Calculated properties

Task: estimate the HSE06 (partly with r2SCAN force constants) + T-matrix and Boltzmann transport result for a S dopant on a N site in beta-silicon nitride (N position 2c on the triad axis, defect charge +1, n_defect = 1 × 10²⁰ cm⁻³, carrier–phonon scattering omitted) (remark: the same calculation in r2SCAN missed its lab check on dopants that give free carriers; the defect's scattering is probably a little low; this method makes the pure crystal's conductivity far too high).
Answer: mode-averaged phonon-defect scattering rate at 2 THz with only the interatomic force constants (IFCs) perturbed 0.14 ns⁻¹, mode-averaged phonon-defect scattering rate at 3 THz with only the interatomic force constants (IFCs) perturbed 1.6 ns⁻¹, mode-averaged phonon-defect scattering rate at 4 THz with only the interatomic force constants (IFCs) perturbed 2.9 ns⁻¹, mode-averaged phonon-defect scattering rate at 6 THz with only the interatomic force constants (IFCs) perturbed 110 ns⁻¹, mode-averaged phonon-defect scattering rate at 8 THz with only the interatomic force constants (IFCs) perturbed 96 ns⁻¹ and mode-averaged phonon-defect scattering rate at 12 THz with only the interatomic force constants (IFCs) perturbed 72 ns⁻¹